Calculated properties

Calculations on Ta0.74Ge0.26O2.37 glass with r2SCAN+rVV10 (remark: a learned potential made the glass) yield a density of 6.70 g/cm³.
With r2SCAN, we obtain for amorphous Zr55Ti38Hf7 (remark: a learned potential made the glass) a density of 6.400 g/cm³, a mean coordination of 12.044, a mean bond length of 3.082 Å and a formation energy of 0.138 eV/atom.
Calculations on Ta0.59Nb0.22Zr0.1Ga0.09O2.36 glass with r2SCAN+rVV10 (remark: a learned potential made the glass) yield a mean Born charge (Ga) of 3.46 e, a mean Born charge (Nb) of 6.12 e, a mean Born charge (O) of -2.48 e, a mean Born charge (Ta) of 6.17 e and a mean Born charge (Zr) of 5.36 e.
Calculations on a Ni_Ge center in O-Ge glass (33.3 at.% Ge, balance O) (mean over sites) with r2SCAN (remark: the same calculation in HSE06 failed its lab check; a learned potential made the glass) yield a transition level above valence band (+1/0) of 0.16 eV, a transition level above valence band (0/-1) of 1.61 eV, a transition level above valence band (-1/-2) of 3.83 eV and a transition level above valence band (+1/-1) of 0.88 eV.
Calculations on amorphous Si56W44 with r2SCAN (remark: a learned potential made the glass) yield a harmonic heat capacity (500 K) of 0.246 J/(g K) and a harmonic heat capacity (600 K) of 0.250 J/(g K).
With r2SCAN+rVV10, we obtain for silicon boron aluminum oxynitride glass (B/(Si+B+Al) = 0.13, Al/(Si+B+Al) = 0.09, N/(N+O) = 0.71) (remark: a learned potential made the glass) a harmonic heat capacity (100 K) of 0.186 J/(g K), a harmonic heat capacity (150 K) of 0.341 J/(g K), a harmonic heat capacity (200 K) of 0.484 J/(g K), a harmonic heat capacity (250 K) of 0.610 J/(g K), a harmonic heat capacity (300 K) of 0.717 J/(g K) and a harmonic heat capacity (400 K) of 0.880 J/(g K).
With r2SCAN+rVV10, we obtain for Ge0.24As0.36Te0.4 glass (remark: a learned potential made the glass) a density of 5.18 g/cm³.
With r2SCAN+rVV10, we obtain for Y0.39Hf0.31Zr0.3O1.8 glass (remark: a learned potential made the glass) a density of 6.69 g/cm³.
With r2SCAN with HSE06's shift, we obtain for amorphous Si79Zr16Al5 oxynitride with 46% N (remark: a learned potential made the glass) a theoretical Tauc gap of 3.789 eV and a refractive index at 633 nm of 1.870.
Calculations on interstitial N in amorphous Si2N2O (mean over sites) with HSE06 (remark: this method failed its lab check in oxides; a learned potential made the glass) yield a transition level above valence band (+1/-1) of 1.33 eV and a transition level below conduction band (+1/-1) of 3.35 eV.
Calculations on a N_i center in O-Si-N glass (36.4 at.% Si and 18.2 at.% N, balance O) (mean over sites) with HSE06 (remark: this method failed its lab check in oxides; a learned potential made the glass; HSE06 spreads holes too much in silica) yield an effective correlation energy U (charge 0) of 1.65 eV and an effective correlation energy U (charge -1) of 0.82 eV.
Calculations on Al0.49Y0.29Hf0.22O1.61 glass with r2SCAN with HSE06's shift (remark: a learned potential made the glass) yield a theoretical Tauc gap of 5.842 eV and a refractive index at 633 nm of 1.865.